Computed values

formula, symmetry, system, method, remark, result
B1 tantalum(IV) carbide, -, -, DFT-PBEsol, -, DOS within ~0.2 eV of EF 0.309 states/eV per atom; ⟨vF⟩ 9.614 10⁵ m/s
Sc4Co, "I4/m, No. 87", -, BLYP, -, DOS within ~0.2 eV of EF 1.270 states/eV per atom
Cu2Al3, P-3m1, -, r2SCAN-L, -, DOS within ~0.2 eV of EF 0.233 states/eV per atom
TaNb3Au2, "Amm2, No. 38", with the lattice vectors of TaMo3Au2, DFT (LDA), -, DOS within ~0.2 eV of EF 0.563 states/eV per atom
CoCrN2, "P63mc, No. 186", with the lattice vectors of CoMoN2, PBEsol+SOC, -, DOS within ~0.2 eV of EF 1.180 states/eV per atom; highest spin moment of any atom 1.959 μB; maximum absolute local orbital moment 0.157 μB
Nb5V2, "R-3m, No. 166", -, r2SCAN+rVV10, -, DOS within ~0.2 eV of EF 1.448 states/eV per atom
MgCo5, "P-62m, No. 189", -, DFT (LDA), -, DOS within ~0.2 eV of EF 1.090 states/eV per atom; near-EF spin polarization -63.77 %; highest spin moment of any atom 1.434 μB
CrFeCoSn, "F-43m, No. 216", -, MGGAC, "doubtful: the cells may be in different spin or electronic states, so their differences needn't come from the stated change", DOS within ~0.2 eV of EF 1.293 states/eV per atom; ⟨vF⟩ 1.768 10⁵ m/s; near-EF spin polarization -47.43 %; highest spin moment of any atom 2.410 μB
NbVAu2, P4/mmm, +1.5% biaxial strain in the (110) plane, optPBE-vdW, -, DOS within ~0.2 eV of EF 1.201 states/eV per atom; ⟨vF⟩ 3.219 10⁵ m/s
Y2PdTe, "R3m, No. 160", -, r2SCAN+SOC, -, DOS within ~0.2 eV of EF 0.362 states/eV per atom; ⟨vF⟩ 3.423 10⁵ m/s
W2SiGe, "Pmmm, No. 47", with the lattice vectors of Ti2SiGe, DFT-HSE06, -, DOS within ~0.2 eV of EF 0.577 states/eV per atom; ⟨vF⟩ 6.348 10⁵ m/s
Ti4GaSn, "C2/m, No. 12", -, DFT (LDA), -, DOS within ~0.2 eV of EF 0.759 states/eV per atom